According to r²SCAN, PtAu3In2 (C2/m) has an imaginary part of the interband dielectric function at 3 eV of 7.6 and an imaginary part of the interband dielectric function at 5 eV of 5.6.

According to r²SCAN, MgZr$_{2}$Pd$_{2}$ (P4/mbm, tetragonal) has a C$_{11}$ of 160 GPa, a C$_{12}$ of 105 GPa, a C$_{13}$ of 101 GPa, a C$_{33}$ of 174 GPa, a C$_{44}$ of 49.0 GPa and a C$_{66}$ of 59.7 GPa.

According to r2SCAN+U, La3NpO4Cl4 (P4mm) has an average net Bader charge per La atom of 2.13 e, an average net Bader charge per Np atom of 2.14 e, an average net Bader charge per O atom of -1.34 e and an average net Bader charge per Cl atom of -0.79 e.

According to r²SCAN, hexagonal Th$_{2}$Co$_{7}$ has a density of states at the Fermi energy of 0.98 per eV per atom.

At the r²SCAN level, RhGaSb (F-43m) shows a bare Drude plasma energy of 6.13 eV, a lowest plasmon frequency of 17.10 eV, a −ε$_{1}$/ε$_{2}$ at 633 nm of 0.03, a solar energy absorption of an opaque layer of 39 %, a VLT (10 nm film) of 29 % and a mean imaginary part of the interband dielectric function from 800 to 2500 nm of 19.

At the r²SCAN level, K$_{2}$ZnSnF$_{6}$ (R$\bar{3}$, rhombohedral) shows a Zn quadrupolar coupling constant C$_{Q}$ (absolute value) of 0.980 MHz, a highest Zn NQR frequency of 0.294 MHz, an EFG tensor eigenvalue V$_{zz}$ for Sn of 2.25 ×10²¹ V/m², an electric field gradient asymmetry η at the tin nucleus of 0.00, an EFG tensor eigenvalue V$_{zz}$ for F of 6.67 ×10²¹ V/m² and an electric field gradient asymmetry η at the fluorine nucleus of 0.05.

According to r²SCAN, CaAg$_{4}$F$_{6}$ (P1, triclinic) has a C$_{44}$ of 14.9 GPa, a C$_{55}$ of 10.9 GPa, a C$_{66}$ of 11.1 GPa, a C$_{14}$ of -6.2 GPa, a C$_{15}$ of -5.5 GPa and a C$_{16}$ of -1.7 GPa.

At the r2SCAN+rVV10 level, RbTlGeS$_{3}$ (C2/m, monoclinic) shows a number of electrons in occupied 4p states per Rb atom of 6.0, a normalized first moment of the occupied Rb 4p projected density of states about the VBM of -10.27 eV, a number of electrons in occupied 6s states per Tl atom of 1.9, a normalized first moment of the occupied Tl 6s projected density of states about the VBM of -3.83 eV, a number of electrons in occupied 6p states per Tl atom of 0.9 and a number of electrons in occupied 4s states per Ge atom of 1.2.